Relaxed structures from a DFT study of Al on Si's site near the interface of Si3N4 on the polar faces of Al0.25Ga0.75N

They can include metastable forms and reference structures, such as a clean host or a free molecule. Learned potentials proposed many of the starting structures, and made any amorphous part.

A periodic cell (Al41Ga110H42N292Si99, charge -1), relaxed in HSE06:
584
Lattice="11.0371 11.4701 0 -11.9201 11.4701 0 -0.3003 -0.2072 23.7841" pbc="T T T"
H -4.193 10.323 0.017
H 7.271 10.322 0.03
N 0.041 6.632 0.53
N -1.723 12.672 0.474
N 9.76 12.674 0.476
N -0.398 18.102 0.536
N -2.303 4.411 0.675
N -2.746 15.879 0.679
N 0.754 3.524 0.833
N 2.123 8.901 0.845
N -0.916 9.682 0.825
N -7.17 11.078 0.766
N 4.301 11.08 0.779
N -4.928 13.452 0.803
N 6.55 13.452 0.803
N -8.086 14.187 0.829
N 3.389 14.189 0.829
N 0.31 14.993 0.834
N -5.83 16.499 0.763
N 5.651 16.5 0.76
N 1.683 20.373 0.844
N -1.357 21.153 0.827
N -3.172 7.375 0.915
N -6.234 8.044 0.911
N 5.244 8.044 0.916
N -3.615 18.844 0.922
N 3.101 5.808 0.963
N -4.008 10.422 1.003
N 7.468 10.424 1.013
N -10.282 11.888 0.957
N 1.193 11.888 0.958
N 2.66 17.28 0.962
Ga -3.175 13.97 1.242
Ga 8.303 13.97 1.24
Ga -1.337 7.858 1.33
Al -2.228 10.971 1.315
Al 9.251 10.972 1.316
Ga -1.778 19.329 1.332
Al 0.408 1.681 1.355
Ga -0.525 4.873 1.39
Ga -3.644 5.575 1.438
Ga 1.787 7.052 1.372
Al 0.838 10.191 1.422
Ga -5.381 11.746 1.422
Ga 6.093 11.748 1.426
Ga -8.554 12.365 1.431
Ga 2.919 12.369 1.433
Al -0.038 13.151 1.354
Ga -6.232 14.664 1.396
Ga 5.245 14.665 1.391
Ga -0.967 16.344 1.392
Ga -4.086 17.045 1.441
Al 4.324 17.74 1.45
Ga 1.348 18.524 1.374
Al 0.398 21.662 1.421
Ga 2.58 4.095 1.455
Al 4.765 6.27 1.453
Ga -4.49 8.633 1.541
Ga 6.988 8.632 1.547
Ga -7.576 9.332 1.491
Ga 3.899 9.331 1.497
Ga 2.137 15.567 1.453
N -2.686 2.518 3.249
N -2.253 10.938 3.232
N 9.227 10.939 3.234
N 0.359 1.759 3.27
N -0.514 4.847 3.304
N -1.377 7.841 3.29
N 0.859 10.076 3.328
N -0.087 13.228 3.27
N -3.129 13.988 3.252
N -0.958 16.319 3.305
N -1.818 19.313 3.292
N 0.42 21.548 3.328
N 2.575 4.056 3.402
N -3.653 5.549 3.362
N -6.652 6.331 3.37
N 4.826 6.331 3.374
N 1.731 7.113 3.369
N -4.53 8.614 3.449
N -7.581 9.323 3.417
N 3.895 9.322 3.421
N -5.394 11.676 3.37
N 6.083 11.678 3.372
N -8.425 12.427 3.379
N 3.049 12.428 3.38
N -6.259 14.795 3.356
N 5.218 14.795 3.351
N 2.132 15.527 3.4
N -4.095 17.02 3.365
N 1.291 18.585 3.369
N 6.947 8.615 3.454
Ga -1.38 1.245 3.937
Ga -2.276 4.288 3.948
Al 3.04 5.83 3.917
Ga -0.935 9.647 3.929
Ga -10.233 11.919 3.914
Ga 1.242 11.919 3.913
Ga -1.824 12.713 3.939
Ga -4.923 13.485 3.926
Ga 6.555 13.488 3.923
Ga -2.719 15.759 3.95
Al 2.6 17.301 3.916
Ga -1.373 21.118 3.929
Ga 0.803 3.522 3.964
Ga -0.035 6.607 3.991
Ga -3.149 7.342 3.976
Al -6.263 8.08 4.012
Al 5.215 8.081 4.015
Al 2.136 8.854 3.996
Ga -4.027 10.435 3.969
Ga 7.452 10.437 3.968
Ga -7.134 11.144 4.034
Ga 4.341 11.146 4.032
Ga -8.017 14.226 3.987
Ga 3.46 14.228 3.984
Ga 0.36 14.993 3.961
Al -5.832 16.528 3.975
Al 5.647 16.527 3.971
Ga -0.475 18.08 3.991
Ga -3.59 18.814 3.977
Al 1.698 20.325 3.995
N 2.997 5.843 5.845
N 2.557 17.313 5.842
N -1.38 1.23 5.887
N 0.774 3.545 5.918
N -2.227 4.299 5.896
N -0.034 6.557 5.941
N -3.146 7.358 5.911
N -6.287 8.129 5.89
N 5.191 8.131 5.894
N -9.313 8.852 5.895
N 2.161 8.851 5.896
N -0.949 9.649 5.879
N -4.059 10.454 5.92
N 7.421 10.457 5.918
N -10.225 11.932 5.888
N 1.247 11.931 5.886
N -1.827 12.697 5.889
N -4.935 13.428 5.897
N 6.545 13.431 5.893
N -8.026 14.221 5.928
N 3.45 14.221 5.923
N 0.331 15.015 5.913
N -2.671 15.773 5.899
N -5.813 16.516 5.86
N 5.665 16.513 5.854
N -0.474 18.031 5.939
N -3.586 18.833 5.912
N -1.383 21.12 5.879
N -7.111 11.13 5.984
N 4.364 11.13 5.98
Ga -2.718 2.497 6.51
Ga 2.568 4.052 6.522
Al -0.498 4.799 6.525
Ga -3.607 5.554 6.498
Ga -6.706 6.319 6.513
Ga 4.771 6.322 6.514
Al 1.719 7.093 6.49
Ga -1.369 7.872 6.534
Ga -4.504 8.642 6.506
Ga 6.975 8.646 6.505
Al -7.584 9.364 6.524
Al 3.89 9.367 6.521
Ga -10.645 10.146 6.546
Ga 0.826 10.145 6.543
Ga -2.271 10.916 6.543
Ga 9.213 10.919 6.535
Al -5.374 11.683 6.532
Al 6.102 11.687 6.523
Ga -3.161 13.97 6.51
Ga -6.253 14.73 6.532
Ga 5.223 14.729 6.529
Ga 2.125 15.522 6.519
Al -0.938 16.273 6.52
Ga -4.047 17.033 6.502
Al 1.281 18.564 6.488
Ga -1.809 19.344 6.537
Ga 0.385 1.737 6.557
Ga -8.467 12.435 6.564
Ga 3.006 12.436 6.559
Ga -0.061 13.21 6.552
N -2.724 2.497 8.448
N -0.491 4.784 8.42
N -3.653 5.545 8.431
N 1.721 7.093 8.379
N -4.535 8.623 8.449
N -7.555 9.328 8.413
N 3.914 9.331 8.411
N -5.384 11.687 8.436
N 6.087 11.693 8.421
N -3.167 13.974 8.448
N -0.929 16.261 8.41
N -4.095 17.034 8.438
N 1.287 18.565 8.375
N 0.418 1.699 8.525
N 2.611 4.009 8.482
N -6.653 6.313 8.469
N 4.822 6.321 8.472
N -1.378 7.906 8.474
N 6.942 8.631 8.45
N -10.629 10.189 8.514
N 0.835 10.186 8.511
N -2.273 10.913 8.493
N 9.214 10.917 8.479
N -8.495 12.472 8.525
N 2.972 12.469 8.516
N -0.034 13.173 8.517
N -6.29 14.758 8.487
N 5.183 14.753 8.482
N 2.165 15.476 8.476
N -1.818 19.38 8.476
Ga -2.284 4.3 9.036
Ga -0.044 6.596 9.027
Ga -3.17 7.35 9.019
Al -6.258 8.084 9.031
Al 5.215 8.096 9.023
Ga -2.72 15.783 9.024
Al -5.818 16.508 9.05
Ga -0.477 18.071 9.025
Ga -3.607 18.84 9.034
Ga -1.392 1.232 9.111
Ga 0.844 3.512 9.135
Al -5.377 5.028 9.053
Ga 3.019 5.817 9.091
Ga -9.325 8.854 9.113
Ga 2.143 8.857 9.105
Ga -4.056 10.405 9.09
Ga 7.426 10.427 9.063
Ga -7.168 11.131 9.068
Ga 4.306 11.139 9.061
Ga -1.838 12.707 9.107
Ga -4.94 13.472 9.092
Ga 6.533 13.474 9.09
Al -8.022 14.23 9.104
Al 3.45 14.225 9.104
Ga 0.397 14.987 9.132
Ga 2.579 17.281 9.09
Ga -0.928 9.69 9.192
Al -10.201 11.92 9.168
Al 1.263 11.921 9.155
Ga -1.36 21.167 9.188
N -5.356 4.991 10.938
N -0.024 6.63 10.948
N -3.142 7.363 10.924
N -6.269 8.077 10.916
N 5.202 8.102 10.918
N -2.725 15.788 10.938
N -5.807 16.482 10.937
N -0.449 18.107 10.939
N -1.407 1.287 11.049
N -2.287 4.292 10.958
N 2.967 5.85 11.039
N 7.428 10.444 11.013
N -7.212 11.044 11.008
N 4.261 11.054 10.999
N -1.864 12.766 11.049
N -8.016 14.238 11.002
N 3.45 14.224 10.995
N 2.525 17.301 11.031
N -3.589 18.881 10.956
N 0.829 3.492 11.13
N -9.298 8.8 11.078
N 2.162 8.807 11.073
N -4.055 10.404 11.053
N -10.226 11.916 11.087
N 1.216 11.91 11.061
N -4.885 13.457 11.059
N 6.588 13.456 11.05
N 0.37 14.965 11.124
N -0.939 9.744 11.209
N -1.357 21.235 11.184
Ga -0.516 4.85 11.531
Ga 6.97 8.645 11.511
Ga -0.956 16.341 11.536
Al 0.356 1.7 11.647
Al -2.697 2.556 11.597
Ga -3.626 5.598 11.588
Ga -6.697 6.258 11.564
Ga 4.784 6.289 11.555
Ga -1.391 7.885 11.605
Ga -4.498 8.581 11.569
Al -7.55 9.258 11.606
Al 3.904 9.282 11.59
Ga -5.456 11.642 11.594
Ga 6.014 11.667 11.583
Al -0.097 13.175 11.639
Al -3.135 14.06 11.58
Ga -6.25 14.709 11.63
Ga -4.064 17.092 11.581
Ga -1.791 19.379 11.623
Al 1.659 7.069 11.676
Ga -8.443 12.436 11.704
Ga 3 12.431 11.707
Ga 5.213 14.692 11.656
Al 1.237 18.531 11.683
Ga 2.613 4.063 11.786
Ga -2.357 11.029 11.757
Ga 9.138 11.021 11.766
Ga 2.16 15.517 11.786
Ga -10.537 10.108 11.873
Ga 0.919 10.119 11.861
H 0.257 1.484 13.221
H -0.208 12.966 13.218
H 3.104 12.487 13.268
H -8.199 12.61 13.286
N -2.544 2.855 13.401
N -0.695 5.157 13.45
N -4.499 8.238 13.448
N 5.737 11.448 13.439
N -5.82 11.521 13.427
N -2.979 14.437 13.382
N -3.403 5.719 13.499
N -6.477 6.082 13.459
N 5.042 6.2 13.457
N 1.37 7.138 13.547
N -1.502 7.777 13.492
N 6.881 8.682 13.495
N -1.138 16.69 13.453
N -3.904 17.248 13.457
N -1.798 19.368 13.486
N -7.406 8.681 13.556
N 3.989 8.736 13.564
N 1.003 18.592 13.557
N 2.983 4.331 13.659
N 5.12 14.586 13.693
N -6.332 14.654 13.725
N 2.505 15.73 13.657
N -9.888 9.82 13.819
N 1.514 9.818 13.815
N 8.492 11.308 13.796
N -2.903 11.494 13.807
Si -2.347 4.486 13.929
H -0.026 4.496 13.872
H 4.134 9.682 13.949
H 6.084 14.826 13.946
H -5.355 14.895 13.928
H -0.49 16.013 13.88
Si -2.809 16.083 13.914
Si -3.092 7.364 14.007
Si -5.991 7.587 14.042
H -7.194 9.609 13.952
Al -3.485 18.969 14.022
Si -0.236 6.8 14.11
Si 5.429 7.729 14.069
Si 6.92 10.441 14.144
Si -0.627 18.335 14.114
Si 4.118 16.077 14.208
Si -7.337 16.186 14.214
H 0.48 2.623 14.306
Si 2.328 8.343 14.324
H -0.002 14.134 14.301
Si 1.96 19.803 14.314
H 9.262 10.879 14.351
H -2.164 11.006 14.364
Si -4.522 11.219 14.494
Si -6.311 12.848 14.459
Si 5.366 12.733 14.558
Si 8.279 13.086 14.616
Si -3.078 13.223 14.565
N 0.577 3.37 15.003
N 0.107 14.87 15.006
Si 2.192 3.913 15.115
Si -10.566 10.589 15.117
Si 0.877 10.616 15.113
Si 1.732 15.372 15.126
N -4.657 12.882 15.158
N 6.789 13.089 15.336
N -10.389 12.266 15.376
N 1.089 12.28 15.389
N -0.822 10.677 15.537
N -2.253 4.302 15.596
N -2.726 15.818 15.584
N -1.226 22.089 15.55
N -1.382 1.794 15.732
N -3.017 7.841 15.71
N -8.534 14.214 15.69
N 2.92 14.217 15.722
N -5.785 7.652 15.752
N 5.688 7.667 15.764
N -4.887 10.186 15.779
N 6.579 10.153 15.79
N -7.254 11.95 15.772
N 4.236 11.921 15.759
N -1.824 13.329 15.771
N -3.436 19.411 15.807
N -0.393 6.772 15.864
N -7.216 16.326 15.948
N 4.268 16.294 15.945
N -0.813 18.275 15.88
Si -0.863 3.414 16.005
N -8.659 8.048 16.012
N 2.797 8.051 16.007
Si -1.315 14.957 16.013
Si -0.105 0.784 16.123
Si -0.536 12.303 16.142
Si 2.607 12.648 16.132
Si -8.896 12.655 16.137
H -2.386 5.11 16.183
H -2.888 16.606 16.195
N 1.946 5.252 16.252
Si -4.441 8.592 16.279
N 1.507 16.721 16.259
Si 7.044 8.583 16.369
Si -1.674 7.575 16.744
Si -7.097 7.925 16.749
N 1.266 10.019 16.745
Si 4.364 7.946 16.755
N -10.163 10.037 16.762
Si -6.206 10.869 16.773
Si 5.297 10.876 16.757
Si -7.381 14.825 16.83
Si 4.1 14.804 16.845
Si -2.097 19.078 16.773
H -5.502 13.535 16.922
H 5.975 13.547 16.914
Si 0.481 5.728 17
Si 0.054 17.23 17.008
Si 3.437 5.406 17.057
Si -0.382 10.212 17.149
Si 3.006 16.856 17.051
Si -0.776 21.667 17.171
Si 2.505 9.179 17.443
N -7.22 9.574 17.384
N 4.236 9.589 17.377
N -0.412 4.187 17.455
Si -8.952 9.161 17.453
N -0.862 15.694 17.464
N -6.227 13.843 17.575
N 5.236 13.813 17.596
H -4.671 6.052 17.695
H -5.099 17.546 17.715
N -1.187 8.917 17.783
N -9.328 12.839 17.782
N 2.176 12.814 17.788
N -1.563 20.383 17.837
N -0.134 0.312 17.867
N -2.077 6.426 17.941
N -0.589 11.796 17.865
N 4.049 6.713 17.957
N -4.394 8.776 17.998
N -5.074 11.599 18.029
N 6.411 11.575 18.049
N -2.503 17.917 17.966
N 3.62 18.167 17.951
N 3.502 4.012 18.052
N 7.057 8.768 18.065
N 3.06 15.478 18.068
H -9.913 12.113 18.167
H 1.622 12.075 18.192
N 0.599 6.737 18.432
H 8.342 13.592 18.434
H -3.166 13.621 18.504
N 0.177 18.207 18.457
Si -3.549 5.988 18.646
Si -4.11 10.366 18.726
Si -3.975 17.485 18.665
Si 7.367 10.36 18.766
Si -9.241 14.208 18.79
Si 2.238 14.197 18.791
Si -1.419 3.882 18.892
Si -1.857 15.371 18.903
N -1.836 2.2 18.973
Si 5.474 12.744 19.003
Si -6.013 12.761 19.004
N -2.274 13.688 18.986
N -3.123 4.427 19.198
Si -0.913 6.507 19.223
N -9.361 8.848 19.194
N 2.103 8.849 19.183
N -3.563 15.913 19.202
Si -1.339 17.991 19.244
Si -1.112 0.682 19.274
Si -1.558 12.164 19.277
N -2.501 10.676 19.353
N 8.983 10.668 19.375
Si -1.371 9.298 19.483
Si -1.793 20.773 19.516
Si -4.975 8.128 19.558
Si 6.497 8.126 19.613
Si 4.269 6.288 19.676
Si 3.837 17.745 19.669
N 1.311 3.034 19.825
Si 1.598 7.266 19.775
N -6.933 11.413 19.811
N 4.542 11.409 19.826
N 0.855 14.499 19.816
Si 1.175 18.734 19.794
N -0.549 4.97 19.924
N -0.986 16.449 19.941
N -8.098 13.772 19.974
N 3.352 13.774 20.005
N -6.498 16.386 20.032
N 4.988 16.375 20.034
N 2.559 5.863 20.122
N -3.979 6.865 20.094
N -6.579 7.928 20.117
N 4.887 7.927 20.146
N 2.133 17.331 20.137
N -4.418 18.333 20.129
N -1.579 7.773 20.165
N -4.836 9.756 20.165
N 6.639 9.758 20.208
N 5.952 13.949 20.231
N -5.52 13.965 20.222
N -2.013 19.249 20.197
Si -4.372 4.046 20.29
Si -4.813 15.536 20.292
N -0.029 9.89 20.44
Si -9.751 10.067 20.43
Si 1.717 10.063 20.427
N -9.774 11.794 20.358
N 1.698 11.787 20.363
Si 1.125 4.66 20.461
Si 0.688 16.126 20.464
N -0.455 21.361 20.479
Si -6.688 9.743 20.648
Si -8.143 12.21 20.649
Si -7.022 14.845 20.61
Si 4.453 14.837 20.612
Si 4.783 9.751 20.668
Si 3.33 12.208 20.659
Si 1.133 1.603 20.901
Si 0.689 13.073 20.9
N -0.486 0.944 20.998
H -0.387 10.705 20.952
N -0.931 12.409 20.999
H -0.808 22.178 20.989
Si -2.786 7.374 21.311
H 0.147 8.22 21.343
Si -3.221 18.848 21.338
N 0.695 7.362 21.395
N 0.268 18.83 21.411
H -0.271 19.694 21.365
N -8.329 9.892 21.521
N 3.137 9.889 21.529
Si -4.211 10.091 21.762
Si 7.263 10.092 21.796
N -4.128 4.32 22.032
N -3.542 11.745 22.019
N 7.935 11.747 22.034
N -4.572 15.796 22.036
N 0.772 4.829 22.177
N -1.933 6.029 22.209
N -3.275 8.741 22.172
N 8.202 8.741 22.202
N 0.337 16.296 22.183
N -2.371 17.497 22.224
N 5.527 10.15 22.279
N -5.939 10.152 22.253
H -4.349 12.293 22.331
H 7.129 12.303 22.335
N -7.847 12.415 22.329
N 3.622 12.411 22.34
N -7.411 15.117 22.267
N 4.071 15.115 22.271
Si -1.663 1.256 22.376
N 1.67 2.299 22.393
N -1.369 3.035 22.385
H -6.007 6.142 22.392
H 5.465 6.143 22.396
Si -2.106 12.726 22.373
N 1.224 13.767 22.393
N -1.813 14.504 22.386
Si -0.168 6.239 22.487
Si -0.603 17.706 22.494
Si -2.52 4.405 22.685
Si -2.962 15.875 22.689
Si -7.419 10.832 22.799
Si 4.045 10.831 22.813
Si -6.156 16.222 22.791
Si 5.325 16.22 22.787
Si 0.37 3.35 22.892
Si -8.497 13.885 22.891
Si 2.979 13.886 22.891
Si -0.073 14.818 22.893
H 1.893 8.684 23.609
H -1.264 9.457 23.587
H 1.45 20.153 23.608
H -1.707 20.927 23.589
H -3.525 7.332 23.69
H -6.503 7.888 23.676
H 4.974 7.892 23.681
H -3.969 18.808 23.698
